Calculated properties

1. a bilayer of α-In2Se3-type In2S3 (fourfold side up) on α-In2Se3-type In2S3 (fourfold side down) in AbBcA AcBbA stacking, at +4% biaxial strain, sites lettered from the bottom, anions in capitals: HSE06-D3(BJ) on r2SCAN+rVV10 geometries (remark: not checked against measurements; sensitive to the layer spacing, which this method didn't relax) energy relative to AbBcA BaCcB stacking 172.38 meV per unit cell
2. bilayer of α-In2Se3-type Al2Se3 (fourfold side up) on α-In2Se3-type Al2Se3 (fourfold side down) midway between AbBcA BaCcB and AbBcA CbAaC stacking, sites lettered from the bottom, anions in capitals: HSE06-D3(BJ) on r2SCAN+rVV10 geometries (remark: not checked against measurements; sensitive to the layer spacing, which this method didn't relax) energy relative to AbBcA BaCcB stacking 25.01 meV per unit cell